compound	system	method	remark	result
InGaZnO4 (amorphous, low density, 4.75 g/cm³)	Ga atom (bonded to 4 O; 3.47 Å from the defect) at interstitial H (charge +1; as a hydroxyl; nearest metals Zn at 2.4 Å, Ga at 2.5 Å, Ga at 2.6 Å, In at 2.8 Å and In at 3.0 Å)	r²SCAN	such values missed their lab check; a learned potential made the glass; includes a lasting rearrangement of the glass	quadrupole coupling C_Q of ⁷¹Ga 14.4 MHz; field-gradient asymmetry η 0.42
amorphous 1:3:2 indium-gallium-zinc oxide	Ga atom (neighbours O at 1.84, 1.86 and 1.91 Å; H at 1.60 Å; nearest metal Ga at 2.84 Å; 1.6 Å from the defect) at an O vacancy holding one H (charge +1; as H on metal; the missing O was bonded to 1 In and 3 Ga; nearest metals Ga at 1.6 Å, Ga at 2.3 Å, In at 2.4 Å, Ga at 2.5 Å and Ga at 3.1 Å)	HSE06 on r²SCAN geometries	such values missed their lab check; a learned potential made the glass	quadrupole coupling C_Q of ⁷¹Ga 18.3 MHz; field-gradient asymmetry η 0.64
amorphous Ga2O3	Ga atom (bonded to 4 O; 3.40 Å from the defect) at an O vacancy holding one H (charge +1; as H on metal; the missing O was bonded to 3 Ga; nearest metals Ga at 1.9 Å, Ga at 2.2 Å, Ga at 2.3 Å, Ga at 3.3 Å and Ga at 3.7 Å)	HSE06 on r²SCAN geometries	such values missed their lab check; a learned potential made the glass	quadrupole coupling C_Q of ⁷¹Ga 11.8 MHz